{"formula": "BaAl2O(BO3)2", "sg": "R32", "case": "potassium substituting for barium", "xc": "r2SCAN with HSE06 band edges", "remark": "further charges may be stable", "ZPL position for electron capture by a center of charge 0 [eV]": 4.86, "lattice relaxation energy for electron capture by the 0 charge state [eV]": 1.19, "average phonon energy ⟨ħω⟩ for electron trapping at a defect of charge 0 [meV]": 93, "lower limit on the Huang–Rhys factor for electron capture by a center of charge 0": 12.7, "classical electron capture barrier ΔE_b (initial charge 0) [eV]": 2.84, "PL band maximum ħω_max for radiative capture of a CBM electron in charge state 0 [eV]": 3.67}
{"formula": "CuZn2AlS4", "sg": "I-42m", "case": "vacant aluminum site", "xc": "DFT-HSE06", "acceptor ionization energy (0/-1) [eV]": 1.21, "(0/-1) charge transition level below the CBM [eV]": 1.88, "(-1/-2) charge transition level above the VBM [eV]": 1.26, "(-1/-2) charge transition level below the CBM [eV]": 1.82, "(-2/-3) charge transition level above the VBM [eV]": 1.76, "(-2/-3) charge transition level below the CBM [eV]": 1.32}
{"formula": "Ag2O3", "sg": "Fdd2", "case": "cobalt substituting for silver", "xc": "r2SCAN with HSE06 band edges", "remark": "further charges may be stable", "(+1/0) charge transition level above the VBM [eV]": 0.98, "donor ionization energy (+1/0) [eV]": 0.77}
{"formula": "Rb4Th2(P2Se6)3", "sg": "P-1", "case": "fluorine substituting for selenium, site multiplicity 2, Wyckoff letter i, coordinates 0.27, 0.03, 0.98", "xc": "r2SCAN+rVV10 with HSE06 band edges", "(+1/-1) charge transition level above the VBM [eV]": 1.31, "(+1/-1) charge transition level below the CBM [eV]": 1.02}
{"formula": "ordered Mg0.25Hg0.5Cd0.25S(001) surface", "sg": "I-42m", "case": "outermost layer half a plane of Hg, subsurface 2 S", "xc": "r2SCAN+rVV10", "surface relaxation Δz of the outer Hg atoms (relative to the slab center, outward positive) [Å]": -1.21}
{"formula": "YScO3(10-10) surface", "sg": "P63cm", "case": "outermost layer O, subsurface YScO, O and YScO3", "xc": "DFT-r2SCAN", "occupied surface-state energy referenced to the valence band top [eV]": 0.21, "direction-averaged surface stress (tensile positive) [N/m]": 1.0}
{"formula": "W3NiB3", "sg": "Cmcm", "case": "(130) surface, ending in 2 B over W2B", "xc": "DFT-r2SCAN", "direction-averaged surface stress (tensile positive) [N/m]": 5.3}
{"formula": "Ag2CdSiTe4", "sg": "I-42m", "case": "silver-on-cadmium antisite defect, in the growth regime where the defect forms most readily", "xc": "r2SCAN+rVV10 with HSE06 band edges", "defect formation energy at mid-gap [eV]": -0.04}